Simulation summary

* beta-quartz silicon dioxide: rSCAN (remark: doubtful: it includes the strain energy of another functional's geometry) total energy with respect to the Imma structure -7.39 meV per atom
* orthorhombic cadmium orthostannate: r²SCAN+rVV10 (remark: doubtful: it includes the strain energy of another functional's geometry) total energy with respect to the Imma structure -43.45 meV per atom
* MgF2 (space group Pa-3): DFT (PBE) total energy with respect to the Imma structure -27.69 meV per atom
* cubic perovskite barium plumbate: r2SCAN meta-GGA (remark: doubtful: it includes the strain energy of another functional's geometry) total energy with respect to the Imma structure 20.57 meV per atom
* strontium zirconium oxide (SrZrO3) (space group Pnma, #62): DFT (PBEsol) total energy with respect to the Imma structure -5.17 meV per atom
* SrSnO3 (space group Cmcm): r2SCAN meta-GGA total energy with respect to the Imma structure 64.73 meV per atom